Computed values

Sc4C2BiS (space group P-6m2)
functional: r2SCAN
enthalpy of formation: -1.2 eV atom⁻¹

Na2HgSnI6 (space group R3, no. 146)
functional: r2SCAN+rVV10
enthalpy of formation: -0.8 eV atom⁻¹

AgHgBr2Cl (space group P21/m, no. 11)
functional: r2SCAN+rVV10
enthalpy of formation: -0.5 eV atom⁻¹

Ta5Ge3B (space group P63/mcm, no. 193)
functional: r2SCAN
enthalpy of formation: -0.5 eV atom⁻¹

KCuPO4·H2O (space group P21/c, no. 14)
functional: r2SCAN+U
enthalpy of formation: -1.8 eV atom⁻¹

double perovskite Sr2GdIrO6
functional: r2SCAN
enthalpy of formation: -2.6 eV atom⁻¹

Zr3Pd3ZnIn2 (space group Amm2)
functional: r2SCAN
enthalpy of formation: -0.7 eV atom⁻¹

RhPt3Sb8 (space group R-3, no. 148)
functional: r2SCAN
enthalpy of formation: -0.5 eV atom⁻¹

Ca4Co3In16 (space group P4/mmm, no. 123)
functional: r2SCAN
enthalpy of formation: -0.3 eV atom⁻¹

BaRhPtSn2 (space group P4/nmm)
functional: r2SCAN
enthalpy of formation: -0.8 eV atom⁻¹

Ti6CuAl3 (space group P21/m, no. 11)
functional: r2SCAN
enthalpy of formation: -0.3 eV atom⁻¹

RbMg2Cl5 (space group Cmcm)
functional: r2SCAN+rVV10
enthalpy of formation: -2.2 eV atom⁻¹

Cs2NaCu2Cl6 (space group C2/m, no. 12)
functional: r2SCAN+rVV10
enthalpy of formation: -1.6 eV atom⁻¹

Na2LiAlH6 (space group R-3, no. 148)
functional: r2SCAN
enthalpy of formation: -0.3 eV atom⁻¹

Ba5P2 (space group C2/c, no. 15)
functional: r2SCAN+rVV10
enthalpy of formation: -0.9 eV atom⁻¹

Nb3V8Al (space group P3m1, no. 156)
functional: r2SCAN
enthalpy of formation: 0.0 eV atom⁻¹

Ba2CaMg3 (space group P4/mmm, no. 123)
functional: r2SCAN
enthalpy of formation: -0.1 eV atom⁻¹

ErAl3 (space group R-3m)
functional: r2SCAN
enthalpy of formation: -0.5 eV atom⁻¹

PbNi2F6 (space group P-31m, no. 162)
functional: r2SCAN+U
enthalpy of formation: -2.4 eV atom⁻¹

ScZrPd6 (space group P4/mmm, no. 123)
functional: r2SCAN
enthalpy of formation: -0.9 eV atom⁻¹

BaMgS2 (space group P4/nmm, no. 129)
functional: r2SCAN+rVV10
enthalpy of formation: -2.0 eV atom⁻¹

Bi2MgSnO6 (space group P21/c, no. 14)
functional: r2SCAN
enthalpy of formation: -1.8 eV atom⁻¹

Ag6PbCl8 (space group R-3, no. 148)
functional: r2SCAN
enthalpy of formation: -0.8 eV atom⁻¹

K2LiGeCl5 (space group Cmc21)
functional: r2SCAN+rVV10
enthalpy of formation: -1.8 eV atom⁻¹